Compound & Space group & Case & Theory & Density of states within about 0.2 eV of the Fermi level [states/eV per atom] & Mean Fermi velocity [10⁵ m/s] \\
\hline
HfWCN & P4/mmm & on the lattice of HfNbCN & PBE & 0.444 & 6.816 \\